CsCaCrF6 (No. 216) / r²SCAN / crystal density 3.74 g/cc / signed distance to the hull of all other phases (positive above) 55 meV per atom / cohesive energy (E_coh) 4.74 eV per atom
RbK2Pd2Au5 (No. 65) / r²SCAN / magnetic moment per atom 0.00 Bohr magnetons per atom
NaBaAsO4 (P3m1) / r²SCAN / crystal density 4.66 g/cc / signed distance to the hull of all other phases (positive above) 17 meV per atom / cohesive energy (E_coh) 4.73 eV per atom
Pb2ThXeO4 (No. 123) / r2SCAN+rVV10 / elastic shear modulus 21 GPa / Young's modulus of elasticity 50 GPa
Cs3CuO3 (No. 12) / r2SCAN+rVV10 / computed smallest valence-to-conduction band separation at the same k-point 1.32 eV
LiSc2Rh (No. 225) / r²SCAN / crystal density 4.74 g/cc / cohesive energy (E_coh) 4.32 eV per atom / electronic density of states at the Fermi level N(EF) 0.587 per eV per atom
BeV2O4 (No. 62) / r²SCAN (remark: the magnetic order is undecided) / magnetic moment per atom 0.57 Bohr magnetons per atom
Rb2Na4O3 (No. 166) / r2SCAN+rVV10 / V/N 18.4 Å3/atom
YCo3Ni2 (No. 191) / r²SCAN / maximum local magnetic moment 1.87 Bohr magnetons / Js 0.82 T / abs(P(EF)) 68 %
Cs2MnF5 (No. 5) / r2SCAN+U+rVV10 / V/N 18.4 Å3/atom
AlB3O6 (C2) / HSE06 / V/N 10.6 Å3/atom
CaFeNi2B2 (No. 191) / r²SCAN / E_f -0.26 eV per atom
BaNdCuSe3 (No. 63) / PBE (remark: 4f moments left out) / magnetic moment per atom 0.00 Bohr magnetons per atom
NiAsP (No. 31) / r²SCAN / E_f -0.34 eV per atom
Ba4Co2O3(PO4)2 (No. 166) / r2SCAN+U / magnetic moment per atom 0.00 Bohr magnetons per atom
Na2Cu5S5 (No. 160) / r²SCAN / crystal density 4.18 g/cc / signed distance to the hull of all other phases (positive above) 32 meV per atom / cohesive energy (E_coh) 3.58 eV per atom / electronic density of states at the Fermi level N(EF) 0.56 per eV per atom
CuMnWO6 (No. 113) / r²SCAN / V/N 10.3 Å3/atom
BaMnCoP2 (No. 129), double counting: fixed, kelvin: 600 / PBEsol+DMFT at 600 K with a fixed double counting, paramagnetic / paramagnetic DMFT band gap 0.0 eV / maximum persistent local magnetic moment along one axis in the paramagnetic state (DMFT) 3.1 Bohr magnetons / largest single-axis instantaneous local moment from dynamical mean-field theory 3.39 Bohr magnetons
Mn2FeCl6 (No. 162) / r2SCAN+U / crystal density 2.93 g/cc / signed distance to the hull of all other phases (positive above) 2 meV per atom
Yb2Au (Pnma) / r²SCAN / crystal density 11.34 g/cc / signed distance to the hull of all other phases (positive above) -9 meV per atom / cohesive energy (E_coh) 3.21 eV per atom / electronic density of states at the Fermi level N(EF) 0.99 per eV per atom
Ba2CaOsO6 (Fm-3m) / r²SCAN / crystal density 6.82 g/cc / cohesive energy (E_coh) 5.65 eV per atom / electronic density of states at the Fermi level N(EF) 0.52 per eV per atom
K2Ti6O13 (No. 12) / r2SCAN+rVV10 / E_f -3.20 eV per atom
Sr2SiP4 (No. 122) / HSE06 / computed bandgap 1.49 eV
Sr(OH)2 (No. 36) / r2SCAN+rVV10 / E_f -1.93 eV per atom [experimental value: Sr(OH)2 (Pnma): formation enthalpy = -959 kJ/mol (298 K)]
CaLa3V4O12 (P-42m) / r²SCAN / magnetic moment per atom 0.00 Bohr magnetons per atom
TaNiSi (No. 62) / PBE / crystal density 10.94 g/cc / signed distance to the hull of all other phases (positive above) -96 meV per atom / cohesive energy (E_coh) 6.51 eV per atom / electronic density of states at the Fermi level N(EF) 0.58 per eV per atom
Cs2InGaF6 (No. 225) / r²SCAN / crystal density 4.95 g/cc / signed distance to the hull of all other phases (positive above) 34 meV per atom / cohesive energy (E_coh) 3.98 eV per atom
Na2CdIrO4 (P2/m) / r²SCAN / V/N 11.9 Å3/atom
BeZrO2S (No. 20) / PBE / crystal density 4.89 g/cc / signed distance to the hull of all other phases (positive above) 206 meV per atom / cohesive energy (E_coh) 6.24 eV per atom
Na2CdO2 (Pccn) / HSE06 / computed smallest valence-to-conduction band separation at the same k-point 2.27 eV
ErAgTe2 (P3m1) / r²SCAN / crystal density 7.01 g/cc / signed distance to the hull of all other phases (positive above) 21 meV per atom [experimental value: density = 7.8 g/cm³ (trigonal, CuScS2 type, single crystal, X-ray)]
ordered Mg0.8Zn0.2O (No. 12) / r²SCAN / computed bandgap 4.35 eV